Simulation summary

At the HSE06-D3(BJ)//r2SCAN+rVV10 level, the reaction O-SiMe3* + H2O → O-H* + SiMe3(OH) (inhibitor's displacement; following O-H* + SiMe3(NMe2) → O-SiMe3* + HNMe2; the grafted Si is bonded to one O of the surface) on silanol-terminated SiO$_2$(101) in the α-cristobalite structure, α$_{OH}$ = 4.9 OH/nm² (single silanols only) (cell cross-section 1.63 nm² parallel to the surface) (remark: not checked against measurements) shows an adsorption energy before reaction (negative if bound) of -0.68 eV, a reaction energy ΔE, separated reactants → separated products of 0.62 eV, a reaction energy ΔE, separated reactants → adsorbed products (before desorption) of -0.32 eV and an E$_{des}$ of the gaseous product of 0.94 eV.
According to LDA on r2SCAN+rVV10 geometries, an unsupported (001) nanosheet comprising 6 cationic layers of orthorhombic Pca21-Hf$_{0.5}$Zr$_{0.5}$O$_2$ (polar axis ∥ c, alternating Hf/Zr planes, 4 H$_2$O added per face per 26 Å², +/− faces from as-cut P) (remark: not checked against measurements) has a parent-crystal ΔE vs. bulk monoclinic (P21/c) of 43.9 meV per cation.
At the r2SCAN+rVV10 level, a surface O atom (bonded to 2 Al; 4.9 Å below the adsorbate-free surface's top heavy atom) beside reacted CF2 (turned into CH2F2O (with H2O from the slab, with no bond to the surface)) on amorphous Al$_2$O$_3$ surface at a coverage of 7.2 OH per nm² (at a coverage of 0.90/nm²) (remark: one small patch, and a learned potential made the glass; the surface is metastable, as it has a lower form; other products may be lower) shows a distance from O to its nearest bonded Al neighbour of 1.70 Å and a longest O–Al bond of 1.71 Å.
According to r2SCAN, a silicon dopant on a gallium site next to interstitial oxygen in InGaZnO$_4$ (space group #10) (Ga and Zn ordered in rows, charge -1, C1 symmetry, local vibrational mode: the highest of 4) (remark: its lab check passed, but had no case like this) has a ²⁸Si→³⁰Si isotope shift of the harmonic frequency for the defect's Si atom of -2.3 1/cm, a harmonic ¹⁶O → ¹⁸O isotope shift for the defect O atom of -38.5 1/cm and a harmonic isotopic shift on replacing ¹⁶O with ¹⁸O at a site 1.66 Å from the defect's Si of -5.0 1/cm.
At the PBE0-D3(BJ) on r2SCAN+rVV10 geometries level, the reaction Si-H + HCl → Si-Cl + H2 of one molecule with one Si-H bond in hydrogenated a-SiC containing 42 atom % H (Si$_{40}$C$_{44}$H$_{60}$ supercell) (at one 1.49 Å Si–H bond selected for a low transition-state energy, attacked Si coordinated by 1 H and 3 C, leaving H by 1 Si) (remark: not checked against measurements; the glass is a bond-switching model) shows an energy of the pre-reaction complex relative to the gas-phase molecule and the bare glass of -0.20 eV.
At the rev-vdW-DF2 level, CCHOH(a) → CHC(a) + OH(a) on the ruthenium (0001) surface (remark: this method missed its lab check) shows an activation energy from the adsorbed reactant of 0.67 eV.
At the HSE06 level, a fluorine dopant on a carbon site next to a phosphorus dopant on a silicon site in 4H-SiC (space group #186) (charge-state-specific ground-state geometry) (remark: not checked against measurements) shows an ε(2+/+) − E$_v$ of 2.02 eV, a ∂(ε(+2/+1) − E$_{VBM}$)/∂P of 11 meV/GPa and a pressure dependence of the (+2/+1) level depth below E$_C$, d(E$_C$ − E$_T$)/dP of -9 meV/GPa.
At the HSE06 (partly with r2SCAN force constants) + T-matrix and Boltzmann transport level, substitutional silicon in C (space group #227) (neutral defects at 1e20 cm⁻³) (remark: the same calculation in r2SCAN missed its lab check) shows a mean phonon-defect scattering rate τ⁻¹ at a frequency of 4 THz of 0.15 ns⁻¹, a mean phonon-defect scattering rate τ⁻¹ at a frequency of 6 THz of 0.85 ns⁻¹, a mean phonon-defect scattering rate τ⁻¹ at a frequency of 8 THz of 3.4 ns⁻¹, a mean phonon-defect scattering rate τ⁻¹ at a frequency of 12 THz of 77 ns⁻¹, a mean phonon-defect scattering rate τ⁻¹ at a frequency of 16 THz of 160 ns⁻¹ and a mean phonon-defect scattering rate τ⁻¹ at a frequency of 24 THz of 91 ns⁻¹.
At the r2SCAN+rVV10 level, Mo/Mo(110), single adatom at a close-packed step with alternating Mo and Ta edge atoms (remark: this method missed its lab check on metal adatoms; the slab's magnetism may be an artefact; the added element's arrangement is assumed) shows an E$_{ads}$(step foot) relative to the gas-phase atom (negative = exothermic) of -5.551 eV.
According to r2SCAN, a Zn atom (neighbours O at 1.88, 1.93 and 2.00 Å; nearest metal Zn at 2.63 Å; 1.56 Å from the defect) at an O vacancy holding one H (charge 0; as H on metal; the missing O was bonded to 1 Ga and 3 Zn; nearest metals Zn at 1.6 Å, Zn at 1.7 Å, Zn at 1.8 Å, Zn at 3.5 Å and Zn at 3.5 Å) in amorphous In-Ga-Zn oxide (In:Ga:Zn = 1:3:6) (remark: a learned potential made the glass; this form is never the stable one in HSE06) has a s-orbital spin population in the atom's PAW sphere of 0.012 electrons, a p-orbital spin population in the atom's PAW sphere of 0.034 electrons and an atomic d spin population ρ$_d$ within the PAW radius of 0.030 electrons.
According to scalar-relativistic PBE0, a pair of neutral Mg and Hf atoms in vacuum (unrestricted formalism, lowest electronic state obtained) (remark: unlike r2SCAN's) has a net number of unpaired spins at a separation of 0.3 Å of 0.00 and a net number of unpaired spins at a separation of 2.2 Å of 2.
According to rev-vdW-DF2, CH$_3$CC adsorbate on IrSi(011) with Si termination, indexed with axes b < a < c has a q$_{ads}$ (Bader) of -1.57 e, a change in work function due to adsorption of one adsorbate per 1.57 nm² of -0.26 eV and an upper end of the adsorbate's harmonic vibrational spectrum of 3012 1/cm.
According to r2SCAN, an O atom (bonded to 4 In; 3.28 Å from the defect) at an O vacancy (charge +2; the missing O was bonded to 3 In; nearest metals In at 2.2 Å, In at 2.4 Å, In at 2.6 Å, In at 3.2 Å and In at 3.6 Å) in In$_2$O$_3$ with an amorphous structure (remark: not checked against measurements; a learned potential made the glass; without the cell's charged background, about 0.2 eV higher per unit of positive charge; with the core hole its sign may differ) has an initial-state contribution to the O 1s binding energy shift from the average over O atoms in the defect-free film of 0.28 eV and an initial-state chemical shift of the O 1s XPS binding energy from the same atom's defect-free value of 0.13 eV.
At the a collision-limit estimate on PBE0-D3(BJ) level, the gas-phase reaction Ru(Me-amd)3 → Ru(Me-amd)2 + Me-amd (Me-amd: N,N'-dimethylacetamidinato) (remark: not checked against measurements) shows a log₁₀ of the upper-bound high-pressure-limit rate coefficient in s⁻¹ at 200 °C of -8.8, a log₁₀ of the upper-bound high-pressure-limit rate coefficient in s⁻¹ at 300 °C of -3.6 and a log₁₀ of the upper-bound high-pressure-limit rate coefficient in s⁻¹ at 400 °C of 0.1.
At the LDA level, GaN (wurtzite), Mg content 4.17% and Si content 4.17% of cation sites (stress-free, single Ga$_{44}$Mg$_2$Si$_2$N$_{48}$ special quasirandom structure, lowest-barrier path found without constraints for polarization reversal in 48 formula units) (remark: not checked against measurements) shows a polarization switching barrier of 119.7 meV per formula unit.
At the B2GP-PLYP-D3(BJ)//ωB97X-D3(BJ) level, gaseous CoH(CO) (name: carbonylhydridocobalt) (remark: not checked against measurements; a ground state's spin is unsure) shows an adiabatic ionization energy of 8.66 eV.
At the harmonic transition-state theory on rev-vdW-DF2 level, the dissociation step *Al(CH$_2$CHCH$_2$)(C$_2$H$_5$) → *Al(CH$_2$CHCH$_2$) + *C$_2$H$_5$ on the (110) facet of IrAl terminated by both Al and Ir (remark: this method missed its lab check on barriers) shows a log10 of the rate constant of the forward reaction in s⁻¹ at 200 °C of 2.8, a log10 of the rate constant of the forward reaction in s⁻¹ at 300 °C of 4.5, a log10 of the rate constant of the forward reaction in s⁻¹ at 400 °C of 5.6 and a log10 of the reverse rate constant in s⁻¹ at 300 °C, per site at unit coverages of 7.9.
According to r2SCAN+rVV10, pseudomorphic Ir on Rh(100) (2 monolayers) has a WF of 5.76 eV, a shortest distance between the first layer and substrate Rh atoms of 2.70 Å, a q$_{Bader}$ per atom (first layer) of 0.03 e, an abs(m$_s$) per atom in the topmost layer, Hirshfeld partitioning of 0.00 Bohr magnetons and a top-layer d-band centroid relative to the Fermi energy of -2.24 eV.
At the rev-vdW-DF2 level, CO on the Al/Ni-terminated (110) surface of NiAl shows a d(C_ads–Ni_surf), shortest of 1.77 Å and a C-O bond length of the adsorbed species of 1.16 Å.
According to HSE06 on r2SCAN+rVV10 geometries, a free-standing (100) slab of antipolar orthorhombic (Pbca) ZrO$_2$ with 6 cation layers (hkl in the 10.1 × 5.3 × 5.1 Å cell setting, 2 HF/27 Å² adsorbed on each face) (remark: not checked against measurements; sensitive to the arrangement of H; the k-mesh can miss a band edge) has an E$_{ea}$ relative to the bulk conduction-band edge (mean of both sides) of 3.40 eV.
At the B2GP-PLYP-D3(BJ)//ωB97X-D3(BJ) level, gaseous Al(Me-amd) (name: (N,N'-dimethylacetamidinato)aluminium) (remark: not checked against measurements) shows a VIE of 6.78 eV and an adiabatic ionization energy of 6.47 eV.
According to r2SCAN with half a core hole, an O atom (neighbours Zn at 2.02 Å (which has 3 O), Zn at 2.03 Å (5 O), In at 2.06 Å (5 O), In at 2.15 Å (5 O); 2.67 Å from the defect) at an O vacancy (charge 0; the missing O was bonded to 3 In and 1 Zn; nearest metals Zn at 1.8 Å, In at 2.0 Å, In at 2.5 Å, In at 2.7 Å and Zn at 2.8 Å) in amorphous ternary oxide containing indium and zinc in a mole ratio of 1 to 1 (broadening of 1 eV, energy axis shifted so the ZnO peak matches experiment) (remark: such values missed their lab check; a learned potential made the glass) has an O K-edge XANES peak energy (peak 5 of 5) of 545.9 eV.
At the PBEsol on r2SCAN+rVV10 geometries level, H-doped 180° (010) domain wall (H on the O site) in the polar orthorhombic Pca2_1 phase of Hf$_{0.5}$Zr$_{0.5}$O$_2$ (Pbca-type DW (tetragonal-mode reversal, no polar-layer shift), alternating (001) cation planes, charge state +1, 3-coordinate O site at (0.25, 0.75, 0.25) of the nonpolar parent, 53 Å² of DW per defect, DW migration with O crossing the cation plane) (remark: not checked against measurements) shows an activation energy for motion of an equal area of pristine domain wall of 0.729 eV.
At the r2SCAN level, InGaZnO$_4$:Si (R3m, 11.1% substitution on the Ga site, [Si] = 1.4×10²¹ cm⁻³) (periodically doped crystal, Ga and Zn segregated by layer, neutral dopants, cell held at the pristine r2SCAN size and shape, no spin-orbit interaction) (remark: not checked against measurements) shows a Fermi level relative to the conduction band minimum of 1.328 eV.
At the r2SCAN+rVV10 level, the reaction SiHCl3(g) → SiCl3* + H* (dissociative adsorption) at two neighbouring rebonded atoms at a step's foot (bare Si and bare Si) on clean Si(001)-(2×1) terraces separated by rebonded SB steps (cell cross-section 4.73 nm² parallel to the surface) (remark: a structure isn't fully relaxed; the steps were kept buckled, though a level form with spins is lower in some methods) shows a ZPE contribution to the surface reaction barrier E$_a$, referenced to the adsorbed reactant of -0.04 eV, a ZPE contribution to the saddle-point energy relative to the separated reactants of -0.04 eV and a ΔE$_{ZPE}$ of the product state, referenced to the separated reactants of 0.03 eV.
According to detailed balance with unit sticking on optB88-vdW//rev-vdW-DF2, SiCl$_3$CH$_2$CHCH$_2$* on Si-terminated NiSi$_2$(111) (remark: the same calculation in rev-vdW-DF2 missed its lab check on binding energies) has a log10 of the desorption rate constant in s⁻¹ at 200 °C of 6.4, a log10 of the desorption rate constant in s⁻¹ at 300 °C of 8.6 and a log10 of the desorption rate constant in s⁻¹ at 400 °C of 10.1.
At the HSE06 ΔSCF on r2SCAN geometries level, a hydrogen interstitial defect next to interstitial oxygen in monoclinic HfO$_2$ (space group #14) (charge +1, on the O site with 3 Hf at 2.04 to 2.14 Å, atom: O with 1 H at 0.98 Å, 3 Hf at 2.19 to 2.30 Å and 2 O at 2.51 to 2.53 Å, 1.0 Å from the defect) (remark: such values missed their lab check) shows an O 1s core-level shift relative to the same site in the perfect crystal of 2.38 eV and an O 1s core-level binding energy shift relative to the average over O sites in the perfect crystal of 2.12 eV.
At the RPBE-D3(0) on r2SCAN+rVV10 geometries level, a single Ar atom on a freestanding 1H-MoS$_2$ monolayer with one S vacancy in the top surface (remark: r2SCAN+rVV10 missed its lab check on the few such cases measured) shows an adsorption energy (in its physisorption well on the upper side, negative if bound) of -0.136 eV.
At the r2SCAN+rVV10 level, an inhibitor layer of bis(dimethylamino)dimethylsilane (bound by SiMe2(NMe2)2 + H* → SiC4H12N* + C2H7N) on a-TiO$_2$ with a surface OH coverage of 4.1 per nm² (surface cell area 1.46 nm², 0.7 molecules nm⁻²) (remark: one patch of a glass that a learned potential made) shows a mean Si-O bond length to the surface of 1.66 Å, an average total Bader charge of the largest chemisorbed fragment of a molecule of 0.96 e and a shift in the slab cell's dipole moment on inhibitor coverage, relative to the uninhibited surface (positive end towards vacuum counted as positive) of 0.51 e Å.
At the r2SCAN-D4//ωB97X-D3(BJ) level, electron-impact cracking of SiH$_2$BrI gas to SiHBrI⁺ + H + 2e⁻ (remark: not checked against measurements) shows a 0 K thermochemical threshold energy of 11.13 eV.
According to rev-vdW-DF2, the reaction Rh(Cp)* → Rh(cyclo[CCHCHCHCH])* + H* on Rh(111) (remark: this method puts whole depositions too far uphill) has a ΔE$_{rxn}$ (species adsorbed separately) of -0.08 eV.
According to r2SCAN+rVV10, the reaction [CH3O3S]* + Ru(tmm)(CO)3 → [CH3O3S]Ru(tmm)(CO)2* + CO (Ru(tmm)(CO)3 = tricarbonyl(trimethylenemethane)ruthenium) at a full inhibitor layer of methanesulfonic acid (bound by MeSO3H + NH2* → CH3SO3* + NH3; 3.4 per nm²), less one molecule per cell, on a-Si$_3$N$_4$ with 4.3 NH$_2$/nm² and 4.3 NH/nm² (cell footprint 1.16 nm²) (remark: not checked against measurements; its edge-sharing tetrahedra may be unusually reactive; one patch of a glass that a learned potential made; the slab has a lower form) has a reaction energy with the products still adsorbed, referenced to the separated reactants of 0.83 eV and an overall reaction energy, separated reactants to separated products of 1.01 eV.